Calculated properties

Si₀.₅Ge₀.₅(100) in which every dimer has its Si capped by OH and its Ge by H, on alternate sides of the row, etch step (*GeH)(*Si)2Si(OH) + HF(g) → (*GeH)(*Si)SiF(OH) + *SiH (HF breaking the Si-Si back bond), one Si whose initial neighbour distances are O 1.66, Si 2.35, Si 2.37, Ge 2.47 Å, in a 1.22 nm² cell by transition-state theory on ωB97M-V//r2SCAN+rVV10 (remark: r2SCAN+rVV10 missed its lab check on barriers; one random arrangement of the alloy) => lg(r/s⁻¹) per free surface site at 250 °C, starting from the gas at a pressure of 1 Torr -8.2, lg(r/s⁻¹) per free surface site at 600 °C, starting from the gas at a pressure of 1 Torr -3.7, log10 of the first-order rate constant in s⁻¹ for reaction of the adsorbed reactant at 25 °C -16.7, log10 of the first-order rate constant in s⁻¹ for reaction of the adsorbed reactant at 250 °C -4.1, log10 of the first-order rate constant in s⁻¹ for reaction of the adsorbed reactant at 600 °C 2.7
low-cristobalite SiO₂(101) with 4.9 single silanol groups per square nanometre, reaction O-Ni(EtCp)* + H2O → O-Ni(OH)* + EtCpH (co-reactant's ligand exchange; following O-H* + Ni(EtCp)2 → O-Ni(EtCp)* + EtCpH; the grafted Ni is bonded to one O and one OH of the surface), cell cross-section 1.63 nm² parallel to the surface by transition-state theory on rev-vdW-DF2//r2SCAN+rVV10 (remark: r2SCAN+rVV10 missed its lab check on barriers; a lower path may exist; the products lie above the transition state) => log rate (base 10, s⁻¹ per free site) with the gas at 1 Torr as the initial state, at 100 °C -6.1, log rate (base 10, s⁻¹ per free site) with the gas at 1 Torr as the initial state, at 200 °C -4.4, log rate (base 10, s⁻¹ per free site) with the gas at 1 Torr as the initial state, at 300 °C -3.3, log rate (base 10, s⁻¹ per free site) with the gas at 1 Torr as the initial state, at 400 °C -2.5, log₁₀ of the first-order rate constant for reaction from the adsorbed state, in s⁻¹, at 100 °C -4.1, log₁₀ of the first-order rate constant for reaction from the adsorbed state, in s⁻¹, at 200 °C -0.6
hydrogen-terminated Ge(110) surface, reaction GaCH3(g) + H* → GaH(CH3)* (insertion in a surface bond) at a surface Ge atom, cell cross-section 1.36 nm² parallel to the surface by transition-state theory on HSE06-D3(BJ)//r2SCAN+rVV10 (remark: not checked against measurements) => log rate (base 10, s⁻¹ per free site) with the gas at 1 Torr as the initial state, at 300 °C 1.0, log rate (base 10, s⁻¹ per free site) with the gas at 1 Torr as the initial state, at 400 °C 1.2, log rate (base 10, s⁻¹ per free site) with the gas at 1 Torr as the initial state, at 500 °C 1.4, log₁₀ of the first-order rate constant for reaction from the adsorbed state, in s⁻¹, at 300 °C 7.1, log₁₀ of the first-order rate constant for reaction from the adsorbed state, in s⁻¹, at 400 °C 7.9, log₁₀ of the first-order rate constant for reaction from the adsorbed state, in s⁻¹, at 500 °C 8.5
clean InAs(001)-β2(2×4), reaction SiH4(g) → SiH3* + H* (dissociative adsorption; SiH3 goes to the As atom and H to the In atom) at a threefold atom at the trench's edge and the dimer atom that it bears (bare In and bare As), 2.96 nm² cell by transition-state theory on r2SCAN+rVV10 (remark: this method missed its lab check on barriers) => log rate (base 10, s⁻¹ per free site) with the gas at 1 Torr as the initial state, at 400 °C -3.6, log rate (base 10, s⁻¹ per free site) with the gas at 1 Torr as the initial state, at 550 °C -2.3, log rate (base 10, s⁻¹ per free site) with the gas at 1 Torr as the initial state, at 700 °C -1.4, log₁₀ of the first-order rate constant for reaction from the adsorbed state, in s⁻¹, at 400 °C 3.1, log₁₀ of the first-order rate constant for reaction from the adsorbed state, in s⁻¹, at 550 °C 4.7, log₁₀ of the first-order rate constant for reaction from the adsorbed state, in s⁻¹, at 700 °C 5.8
β-Si₃N₄(10-10) surface with 4.5 NH₂ groups and 4.5 NH groups per nm², etch step (*N)2SiF2 + HF(g) → (*N)SiF3 + *NH (HF breaking the Si-N back bond, with a neighbouring group of the surface as the proton's relay; once the site has reacted with 1 HF), computational cell spanning 1.32 nm² in the surface plane by transition-state theory on HSE06-D3(BJ)//r2SCAN+rVV10 with a ωB97M-V cluster correction (remark: r2SCAN+rVV10 missed its lab check on barriers) => log10 of the rate of passage through the TS in s⁻¹ per free site from the gas-phase reactant at 1 Torr and 250 °C -4.7, log10 of the rate of passage through the TS in s⁻¹ per free site from the gas-phase reactant at 1 Torr and 600 °C -1.6, base-10 logarithm of the first-order rate constant in s⁻¹ for reaction of the adsorbed reactant at 25 °C -13.9, base-10 logarithm of the first-order rate constant in s⁻¹ for reaction of the adsorbed reactant at 250 °C -2.5, base-10 logarithm of the first-order rate constant in s⁻¹ for reaction of the adsorbed reactant at 600 °C 3.5
2×1 reconstructed (001) surface of 3C-SiC covered with H, reaction SiHCl(g) + H* → SiH2Cl* (insertion in a surface bond) at a surface Si atom, cell cross-section 1.52 nm² parallel to the surface by transition-state theory on RPBE//r2SCAN+rVV10 (remark: not checked against measurements) => log rate (base 10, s⁻¹ per free site) with the gas at 1 Torr as the initial state, at 1100 °C 1.3, log rate (base 10, s⁻¹ per free site) with the gas at 1 Torr as the initial state, at 1350 °C 1.5, log rate (base 10, s⁻¹ per free site) with the gas at 1 Torr as the initial state, at 1600 °C 1.6
hydroxylated (010) surface of β-Ga₂O₃ with terminal and bridging OH densities of 5.8 and 5.8 nm⁻², respectively, reaction O-ZnMe* + H2O → O-Zn(OH)* + CH4 (co-reactant's ligand exchange; following O-H* + ZnMe2 → O-ZnMe* + CH4; the grafted Zn is bonded to one O and two OH of the surface), cell cross-section 1.37 nm² parallel to the surface by transition-state theory on ωB97M-V//r2SCAN+rVV10 (remark: r2SCAN+rVV10 missed its lab check on barriers) => log rate (base 10, s⁻¹ per free site) with the gas at 1 Torr as the initial state, at 100 °C -4.3, log rate (base 10, s⁻¹ per free site) with the gas at 1 Torr as the initial state, at 200 °C -3.1, log rate (base 10, s⁻¹ per free site) with the gas at 1 Torr as the initial state, at 300 °C -2.4, log rate (base 10, s⁻¹ per free site) with the gas at 1 Torr as the initial state, at 400 °C -1.8, log₁₀ of the first-order rate constant for reaction from the adsorbed state, in s⁻¹, at 100 °C -2.1, log₁₀ of the first-order rate constant for reaction from the adsorbed state, in s⁻¹, at 200 °C 1.0
hydroxylated α-Al2O3(0001), with 15.3 bridging OH per nm², reaction Fe(CO)5 → Fe(CO)4* + CO (neutral ligand's displacement), 1.37 nm² cell by transition-state theory on HSE06-D3(BJ)//r2SCAN+rVV10 (remark: not checked against measurements) => log rate (base 10, s⁻¹ per free site) with the gas at 1 Torr as the initial state, at 100 °C -13.4, log rate (base 10, s⁻¹ per free site) with the gas at 1 Torr as the initial state, at 200 °C -10.2, log rate (base 10, s⁻¹ per free site) with the gas at 1 Torr as the initial state, at 300 °C -8.1, log rate (base 10, s⁻¹ per free site) with the gas at 1 Torr as the initial state, at 400 °C -6.6, log₁₀ of the first-order rate constant for reaction from the adsorbed state, in s⁻¹, at 100 °C -10.0, log₁₀ of the first-order rate constant for reaction from the adsorbed state, in s⁻¹, at 200 °C -5.0
YF₃(010) facet, ligand transfer F* + HCl → Cl* + HF, which hands Cl to a top Y atom (originally bonded to 8 F), simulation cell with a 1.66 nm² cross-section parallel to the surface by transition-state theory on r2SCAN+rVV10 (remark: this method missed its lab check on barriers; a lower path may exist; the products lie above the transition state) => lg(r/s⁻¹) per free surface site at 150 °C, starting from the gas at a pressure of 1 Torr 1.5, lg(r/s⁻¹) per free surface site at 250 °C, starting from the gas at a pressure of 1 Torr 1.6, lg(r/s⁻¹) per free surface site at 350 °C, starting from the gas at a pressure of 1 Torr 1.7, log10 of the first-order rate constant in s⁻¹ for reaction of the adsorbed reactant at 150 °C 5.9, log10 of the first-order rate constant in s⁻¹ for reaction of the adsorbed reactant at 250 °C 7.2, log10 of the first-order rate constant in s⁻¹ for reaction of the adsorbed reactant at 350 °C 8.0
Si(100)-(2×1)-H with singly H-terminated dimer atoms, reaction Si-H* + VCl4 → Si-VCl3* + HCl (ligand exchange on a hydrogen-ended surface), cell cross-section 1.18 nm² parallel to the surface by transition-state theory on HSE06-D3(BJ)//r2SCAN+rVV10 with a ωB97M-V cluster correction (remark: not checked against measurements) => log rate (base 10, s⁻¹ per free site) with the gas at 1 Torr as the initial state, at 100 °C -11.4, log rate (base 10, s⁻¹ per free site) with the gas at 1 Torr as the initial state, at 200 °C -8.7, log rate (base 10, s⁻¹ per free site) with the gas at 1 Torr as the initial state, at 300 °C -7.0, log rate (base 10, s⁻¹ per free site) with the gas at 1 Torr as the initial state, at 400 °C -5.7, log₁₀ of the first-order rate constant for reaction from the adsorbed state, in s⁻¹, at 100 °C -5.4, log₁₀ of the first-order rate constant for reaction from the adsorbed state, in s⁻¹, at 200 °C -1.7
bare (111)-oriented bixbyite In₂O₃ surface, etch step CCl4(g) → CCl3 (near the surface, with no covalent bond to it) + Cl (on 2 In), where the CCl3 is held as a cation (CCl4 breaking its C-Cl bond), computational cell spanning 1.78 nm² in the surface plane by transition-state theory on HSE06-D3(BJ)//r2SCAN+rVV10 (remark: not checked against measurements) => log10 of the rate of passage through the TS in s⁻¹ per free site from the gas-phase reactant at 1 Torr and 250 °C 1.3, log10 of the rate of passage through the TS in s⁻¹ per free site from the gas-phase reactant at 1 Torr and 600 °C 1.8, base-10 logarithm of the first-order rate constant in s⁻¹ for reaction of the adsorbed reactant at 25 °C -2.0, base-10 logarithm of the first-order rate constant in s⁻¹ for reaction of the adsorbed reactant at 250 °C 4.5, base-10 logarithm of the first-order rate constant in s⁻¹ for reaction of the adsorbed reactant at 600 °C 7.9
otherwise H-terminated Ge(001)-(2×1), reaction SiH2Cl2(g) → SiH2Cl* + Cl* (dissociative adsorption; SiH2Cl goes to the Ge atom and Cl to the Sn atom) at neighbouring atoms of two dimers in one row (bare Ge and bare Sn), cell cross-section 2.56 nm² parallel to the surface by transition-state theory on HSE06-D3(BJ)//r2SCAN+rVV10 (remark: r2SCAN+rVV10 missed its lab check on barriers) => log rate (base 10, s⁻¹ per free site) with the gas at 1 Torr as the initial state, at 300 °C 1.9, log rate (base 10, s⁻¹ per free site) with the gas at 1 Torr as the initial state, at 400 °C 1.8, log rate (base 10, s⁻¹ per free site) with the gas at 1 Torr as the initial state, at 500 °C 1.8, log₁₀ of the first-order rate constant for reaction from the adsorbed state, in s⁻¹, at 300 °C 7.5, log₁₀ of the first-order rate constant for reaction from the adsorbed state, in s⁻¹, at 400 °C 8.2, log₁₀ of the first-order rate constant for reaction from the adsorbed state, in s⁻¹, at 500 °C 8.7